Calculated properties

At the HSE06 level, tetragonal Ag2SnCl4 (space group I4_1/amd) shows a calculated smallest valence-to-conduction band separation at the same k-point of 3.41 eV, a calculated energy gap including spin-orbit interaction of 2.84 eV and a calculated Eg^dir (with SOC) of 3.36 eV.
At the HSE06 level, trigonal Rb2Pb2Si2O7 (space group P-3m1) shows a calculated smallest valence-to-conduction band separation at the same k-point of 4.48 eV, a calculated energy gap including spin-orbit interaction of 4.28 eV and a calculated Eg^dir (with SOC) of 4.39 eV.